{"compound": "O8Si3Ti", "space_group": "P3m1", "method": "GGA-PBEsol", "remark": "doubtful: the cell and its end members may not have kept one structure", "ΔH_mix relative to SiO2 (P63/mmc) and TiO2 (P63/mmc) [meV/atom]": 19.84}
{"compound": "O8SiTi3", "space_group": "P3m1", "method": "LAK", "remark": "doubtful: it includes the strain energy of another functional's geometry", "ΔH_mix relative to SiO2 (P63/mmc) and TiO2 (P63/mmc) [meV/atom]": 17.34}